Computed values

Task: estimate the TASK result for interstitial-type O defect near the boundary of non-crystalline HfO$_2$ on non-crystalline In$_2$O$_3$ (0.0 Å into the amorphous HfO$_2$ layer from interface #1, charge-+2 geometry bonded to 1 Hf + 2 O, charge--2 geometry bonded to 2 Hf + 1 In) (remark: one site in one model; shallow levels aren't counted).
Answer: thermodynamically stable charge state with E$_F$ at the valence band maximum of amorphous In$_2$O$_3$ 1 e and equilibrium charge state at E$_F$ = E$_C$ in a-In$_2$O$_3$ -2 e